DFT results

Q: What does optB88-vdW//r2SCAN+rVV10 give for the reaction GaMe3 → GaMe2* + Me* (GaMe3 = trimethylgallium) at a full inhibitor layer of (dimethylamino)trimethylsilane (bound by SiMe3(NMe2) → SiC5H14N* + ½ H2; 2.0 per nm²), less one molecule per cell, on bare Mo(110) (1.54 nm² cell) (remark: not checked against measurements)?
A: The ΔE, separated reactants → adsorbed products is -2.56 eV.

Task: estimate the optB88-vdW//rev-vdW-DF2 result for HCOOH* dissociation to HCOO* + H* at the (0001) surface of ruthenium (remark: not checked against measurements).
Answer: Δ$_r$E for separately adsorbed species -1.06 eV